crystal & space group & method & result \\
\hline
Mg$_2$PtZn$_6$ & P$\bar{3}$m1, no. 164 & DFT (r2SCAN) & real permittivity ε′ at 633 nm -18; optical dielectric constant (imaginary part, 633 nm) 17 \\
Mg$_2$Ni$_6$BC & Fm$\bar{3}$m, no. 225 & DFT (r2SCAN) & ħω_p (intraband, unscreened) 3.34 eV; lowest volume plasmon energy E$_p$ 16.28 eV; −ε$_1$/ε$_2$ at 633 nm 0.18; solar absorptance at zero transmittance 43 %; daylight transmission at 10 nm thickness 33 %; average interband ε₂ between 800 and 2500 nm 35 \\
LaMgAg$_4$ & F$\bar{4}$3m, no. 216 & DFT (r2SCAN) & elastic stiffness constant C$_{11}$ 106 GPa; elastic stiffness constant C$_{12}$ 61.8 GPa; elastic stiffness constant C$_{44}$ 34.4 GPa \\
La$_4$SnTe$_2$Se & P2/m, no. 10 & r2SCAN+rVV10 & ε$_2$ at 0.5 eV excluding the intraband (Drude) term 14; ε$_2$ at 0.75 eV excluding the intraband (Drude) term 5.7; ε$_2$ at 1 eV excluding the intraband (Drude) term 3.8; ε$_2$ at 1.25 eV excluding the intraband (Drude) term 4.3; ε$_2$ at 1.5 eV excluding the intraband (Drude) term 6.6; ε$_2$ at 2 eV excluding the intraband (Drude) term 7.5 \\
DyPd2Si & Pnma & DFT (r2SCAN) & mean Bader basin volume V$_{Bader}$ of Dy 15.8 Å^3; mean Bader basin volume V$_{Bader}$ of Pd 19.6 Å^3; mean Bader basin volume V$_{Bader}$ of Si 14.5 Å^3 \\
AuZnIn$_2$ & Amm2, no. 38 & DFT (r2SCAN) & orbital-resolved DOS at E$_F$ for Au 5d (eV⁻¹ per Au atom) 0.069; orbital-resolved DOS at E$_F$ for Zn 3d (eV⁻¹ per Zn atom) 0.008; orbital-resolved DOS at E$_F$ for In 5s (eV⁻¹ per In atom) 0.098; orbital-resolved DOS at E$_F$ for In 5p (eV⁻¹ per In atom) 0.34 \\
Ca$_5$In$_2$Ga$_2$ & Cmce, no. 64 & DFT (r2SCAN) & enthalpy of formation -0.43 eV atom⁻¹ \\
KTl2PaBr8 & P2/m & r2SCAN+rVV10 & effective mass of holes at 3° to the c-axis 1.3 m_e; hole effective mass at 3 degrees from the direction perpendicular to the bc plane 4.6 m_e; b-axis hole mass m$_h$,b 5.7 m_e \\
UBi2Rb3Te6 & C2/m & r2SCAN+rVV10 & m$_e$* along a 0.40 m_e; conduction-band effective mass along b 0.41 m_e; conduction-band effective mass normal to the (001) plane 17 m_e \\
La$_5$SbS$_4$ & I4/mmm, no. 139 & r2SCAN+rVV10 & average interband ε₂ between 800 and 2500 nm 6.8 \\
Hf$_4$AuPN$_2$ & P$\bar{6}$m2, no. 187 & DFT (r2SCAN) & N(E$_F$) 0.27 per eV per atom \\
ScTaNb$_2$C$_4$ & P2/m, no. 10 & DFT (r2SCAN) & bulk modulus 283 GPa \\